Compound	Symmetry	Case	Functional	DOS within ~0.4 eV of EF [states/eV per atom]
LaRu2Ga3	P6/mmm	Si substituting for Ga, 1 in 18	DFT-HSE06	0.540
Rh₅PdSe₈ (rhodium palladium selenide)	F222	S-for-Se substitution (next to 1 Pd and 3 Rh), 1-in-16 replacement	DFT-PBEsol	0.518
Ti₄C₂GeSn	P-6m2	Zn-for-Sn substitution, 1-in-4 replacement	DFT-r2SCAN	0.388
intermetallic Ca₂Au₄AgAl₃	C222	In-for-Au substitution (site 2 of 3), 1-in-12 replacement	DFT-HSE06	0.348